optB88-vdW//rev-vdW-DF2 run on CCH2OH(ads) → CCHOH(ads) + H(ads) on the Ru(0001) surface (remark: not checked against measurements) finished: energy change of the surface reaction, each species adsorbed on its own = -0.37 eV
rev-vdW-DF2 run on CH2CHCH2(ads) → CH2CCH2(ads) + H(ads) on the Mo(111) surface (remark: not checked against measurements) finished: energy change of the surface reaction, each species adsorbed on its own = -0.09 eV
ωB97M-V//r2SCAN+rVV10 with a CCSD(T) cluster correction run on α-cristobalite SiO2(101) with 4.9 single Si-OH groups per nm², etch step (*CH2)(*O)2SiF + H(g) → (*O)2SiF• + *CH3 (H• breaking the Si-C back bond, from the C side; CH2 in place of one of the site's O neighbours), cell area 1.63 nm² (remark: not checked against measurements; the product probably lies well above its usual form) finished: ΔE from the separated reactants to the product = 0.22 eV